DFT results

According to r2SCAN, vacant O site near the boundary between non-crystalline SiO2 and non-crystalline InGaZnO4 (model 2) (5.2 Å deep in the a-InGaZnO4 layer measured from interface 1, bonded to 1 Ga, 1 In and 2 Zn) (remark: one site in one model; a nearby site is lower; a lower state of another sort isn't counted; not converged with the cell's size; a lower structure may be missing; the same calculation in HSE06 missed its lab check) has a Hubbard U of the defect level, U_eff, with q = +1 as the middle charge state of -1.03 eV.
At the HSE06 level, a vacancy of Zn next to interstitial H in InGaZnO4 in P2/m (Ga and Zn ordered in rows, charge 0, spin 1/2, about C1 symmetry, nucleus: In with 6 O at 2.14 to 2.24 Å, 3.08 Å from the atom with the most spin) (remark: this charge is never the stable one; the isotropic part lacks core polarization) shows an isotropic part of the ¹¹⁵In hyperfine interaction of -19.9 MHz and an anisotropic ¹¹⁵In hyperfine interaction constant b (A∥ = a + 2b) of -0.69 MHz.
According to transition-state theory on ωB97M-V//r²SCAN+rVV10, the etch step (*Si)3SiH + H2O(g) → (*Si)3Si(OH) + H2(g) (H2O replacing H) on mono-H-terminated Si(111), one H per top-layer Si (1.15 nm² surface cell) (remark: r2SCAN+rVV10 missed its lab check on barriers) has a log10 of the gas-surface reaction rate per open site in s⁻¹ at 1 Torr and 25 °C, gas phase as the initial state of -22.8, a log10 of the gas-surface reaction rate per open site in s⁻¹ at 1 Torr and 250 °C, gas phase as the initial state of -11.9, a log10 of the gas-surface reaction rate per open site in s⁻¹ at 1 Torr and 600 °C, gas phase as the initial state of -6.0 and a log10 of the surface reaction rate constant in s⁻¹ at 25 °C, from the adsorbed state of -16.1.
At the B2GP-PLYP-D3(BJ)//ωB97X-D3(BJ) level, the gas-phase dissociative ionization e⁻ + ReO3Br → ReO3 + Br⁺ + 2 e⁻ (remark: not checked against measurements) shows a 0 K thermochemical limit for the reaction of 15.50 eV.
At the B2GP-PLYP-D3(BJ)//ωB97X-D3(BJ) level, the gas-phase dissociative electron attachment e⁻ + MnOBr2 → MnBr2⁻ + O (remark: not checked against measurements; spin-contaminated) shows a 0 K thermochemical limit for the reaction of 0.26 eV.
At the G0W0 from r²SCAN + r²SCAN relaxation energies level, an As-for-O substitution in alpha-quartz germanium dioxide (remark: an unsure finite-size correction; the host's gap may be too narrow; not converged with the cell's size; not checked against measurements) shows a (3+/+) transition level above the valence band of 2.79 eV.
According to RPBE//rev-vdW-DF2, the reaction CHCHCCHCH* → CHCHC* + C2H2* on Si-terminated NiSi2(111) (remark: not checked against measurements) has a reaction energy E_rxn, non-interacting separate adsorbates of 0.93 eV.
At the transition-state theory on r²SCAN+rVV10 level, tetrakis(dimethylamido)hafnium adsorbed on a full inhibitor layer of aniline (bound by aniline → aniline*; 1.8 per nm²), less one molecule per cell, on bare Pt(111) surface (1.67 nm² supercell) (remark: not checked against measurements; with estimated vibrations) shows an Ea(molecular desorption, 250 °C) in the Arrhenius rate law of 2.74 eV, a base-10 logarithm of the Arrhenius A factor for non-dissociative desorption in s⁻¹ at 250 °C of 23.0, a log10 of the molecular desorption rate constant in s⁻¹ at 150 °C of -9.8, a log10 of the molecular desorption rate constant in s⁻¹ at 250 °C of -3.5 and a log10 of the molecular desorption rate constant in s⁻¹ at 350 °C of 0.7.
At the r2SCAN level, an O atom (bonded to 3 In; 3.05 Å from the defect) at an O vacancy (charge 0; the missing O was bonded to 3 In; nearest metals In at 1.7 Å, In at 2.0 Å, In at 2.6 Å, In at 3.8 Å and In at 3.8 Å) in amorphous form of In2O3 (remark: not checked against measurements; a learned potential made the glass; it may ionize in a larger cell; with the core hole its sign may differ) shows an O 1s XPS binding energy shift (initial-state approximation) referenced to the mean of all O sites in the defect-free film of -0.37 eV and an initial-state O 1s core-level binding energy shift relative to the same atom in the defect-free structure of 0.03 eV.
At the rev-vdW-DF2 with HSE06 band edges level, a B-for-Se substitution in 2H-tungsten diselenide (atoms exchanged with reservoirs of the pure elements) (remark: not checked against measurements) shows a formation energy (EF = Eg/2) of 3.03 eV and an equilibrium charge state for a mid-gap Fermi level of -1 e.
According to r²SCAN+rVV10, wurtzite Al0.75Sc0.25N with Ca on 18.8% of the cation sites and compensating vacancies on 6.25% of the N sites (stress-free, one quasi-random Al27Sc12Ca9N45 cell) has an average Born effective charge of Al perpendicular to the c axis of 2.53 e, a mean Z*∥(Al), parallel to c of 2.80 e, an average Born effective charge of Ca perpendicular to the c axis of 2.21 e, a mean Z*∥(Ca), parallel to c of 2.45 e, an average Born effective charge of Sc perpendicular to the c axis of 2.95 e and a mean Z*∥(Sc), parallel to c of 3.45 e.
According to ωB97M-V//ωB97X-D3(BJ), gaseous N(OH) (name: hydroxonitrogen) has an energy change on structural relaxation of the cation after vertical ionization of -0.68 eV.
According to r2SCAN, an O atom (bonded to 3 In and 1 Ga; to 2 In and 1 Ga without the defect; 3.25 Å from the defect) at interstitial H (charge -1; as a hydroxyl; nearest metals In at 2.6 Å, In at 2.7 Å, Ga at 2.8 Å, In at 2.8 Å and In at 3.0 Å) in amorphous In-Ga oxide (In:Ga = 1:1) (remark: not checked against measurements; a learned potential made the glass; the structure isn't a minimum in HSE06; metals trap two of the electrons, and in HSE06 such forms are almost never as stable as charge +1; includes a lasting rearrangement of the glass; without the cell's charged background, about 0.2 eV higher per unit of positive charge; with the core hole its sign may differ) has an O 1s XPS binding energy shift (initial-state approximation) referenced to the mean of all O sites in the defect-free film of -0.17 eV and an initial-state O 1s core-level binding energy shift relative to the same atom in the defect-free structure of 0.12 eV.
At the rev-vdW-DF2//r²SCAN+rVV10 level, the etch step (*O)3Si(CH3) + H2O(g) → (*O)3Si(OH) + CH4(g) (H2O replacing CH3) on a-SiO2 with a surface Si-CH3 concentration of 4.1 × 10¹⁴ cm⁻² (Si site, reactant r(Si-O) = 1.61, 1.64, 1.66 Å and r(Si-C) = 1.84 Å, rupture of the 1.84 Å bond, A_cell = 1.45 nm²) (remark: r2SCAN+rVV10 missed its lab check on barriers; may include the release of crowding strain; one patch of a glass that a learned potential made; one site of one small amorphous model) shows a forward barrier from the adsorbed state of 2.12 eV, a saddle-point energy relative to the separated-reactant asymptote of 1.74 eV and an activation energy of the reverse reaction starting from the adsorbed products of 2.99 eV.
At the r²SCAN+rVV10 level, an O dangling bond (backed by one Al) near the interface of amorphous Al2O3 on monolayer WSe2 (1.0 Å into the amorphous Al2O3 from interface 2, Fermi level at the VBM of monolayer WSe2, against H2 molecules) (remark: one site in one model; a nearby site is lower; a lower state of another sort isn't counted; the defect moves or rebonds away from this site; not checked against measurements) shows a defect formation energy with the hydrogen-passivated site as the starting structure, charge -1 of 2.21 eV.
At the r2SCAN level, polar o-HfO2 with 3.12% of the cations replaced by Mg and 1.56% of the O sites left vacant as compensation (in-plane lattice fixed to the polar phase's (111) plane at -1% biaxial strain, most stable orientation of this phase, one Hf31MgO63 special quasirandom structure) (remark: not checked against measurements) shows a shortest pseudocubic lattice parameter of 5.016 Å, an intermediate axis length of the pseudocubic unit cell of 5.052 Å and a longest edge of the pseudocubic cell of 5.217 Å.
At the HSE06 (partly with r²SCAN force constants) + T-matrix and Boltzmann transport level, a Mg-for-Ga substitution in gallium nitride (defect charge -1, conc. 1E20 cm-3, w/o free-carrier scattering, directional avg.) (remark: the same calculation in r2SCAN missed its lab check on dopants that give free carriers) shows a lattice thermal conductivity at room temperature with defect scattering from the mass difference only of 178 W/m·K.
At the r2SCAN level, HfO2:Ce (Pca2₁, Ce on 6.25% of cation sites) ((111) growth plane, +1% biaxial strain, disorder represented by a single quasi-random Hf30Ce2O64 supercell) (remark: not checked against measurements) shows a theoretical E_gap (counting any defect levels) of 2.29 eV.
At the CCSD(T)//ωB97X-D3(BJ) level, the gas-phase dissociative electron attachment e⁻ + SiHMeCl2 → SiHCl2 + CH3⁻ (remark: not checked against measurements) shows a 0 K thermochemical limit for the reaction of 3.91 eV.
According to RPBE//r²SCAN+rVV10, the reaction Hf* + 4 F* + 2 H(Me2amd)(g) → Hf vacancy + HfF2(Me2amd)2(g) + 2 HF(g) (Me2amd = N,N'-dimethylacetamidinate) at a top Hf atom (originally bonded to 5 F and 1 O) on amorphous HfO2 with 6.7×10¹⁴ F atoms/cm² (1.19 nm² surface cell) (remark: r2SCAN+rVV10 missed its lab check on which materials etch; one patch of a glass that a learned potential made; the surface is metastable, as it has a lower form) has an overall reaction energy per removed atom of 2.74 eV.
According to PBEsol on rescaled r²SCAN geometries, the F-O pair (F on Cu's site and interstitial O) in Cu in Fm-3m (108-site supercell, 2.48 Å apart, sharing no host neighbours, O beside 5 Cu) (remark: not checked against measurements; the interaction reaches far, so further shells and periodic images may matter) has an Eb (positive if bound) of 0.737 eV.
At the scalar-relativistic r²SCAN level, an isolated pair of neutral K and Ga atoms (lowest electronic state found, relative to the separate atoms) (remark: not checked against measurements) shows an interatomic potential at 1.1 Å of 64.01 eV, an interatomic potential at 1.2 Å of 43.17 eV, an interatomic potential at 1.3 Å of 29.32 eV, an interatomic potential at 1.4 Å of 20.12 eV, an interatomic potential at 1.5 Å of 13.99 eV and an interatomic potential at 1.6 Å of 9.825 eV.
According to RPBE ΔSCF on r²SCAN+rVV10 geometries, a Cl atom (bonded to Ti of the surface; one of 2 alike) of the adsorbed product of the step HfCl3* → HfCl2* + Cl* (earlier: HfCl4 dissociates at its bond to Cl) on bare TiN(100) (coverage 0.86 per nm²) (remark: not checked against measurements; the product may have lower forms) has a Cl 2p3/2 core-electron binding energy shift (ΔCEBE) relative to Cl bound to Hf in an isolated HfCl4 molecule once the adsorbate-free substrate's work function is added of -5.47 eV.
According to r²SCAN+rVV10 with spin–orbit coupling, vacant Te site in free-standing monolayer 2H-MoTe2 (remark: such values missed their lab check) has a (+/0) donor level above the valence band of -0.65 eV, a donor ionization energy (+/0) of 1.68 eV, a defect level ε(+1/0) with respect to the vacuum level of -5.59 eV, an acceptor ionization energy (0/-) of 0.86 eV, a (0/-) acceptor level below the conduction band of 0.18 eV and a defect level ε(0/-1) with respect to the vacuum level of -4.09 eV.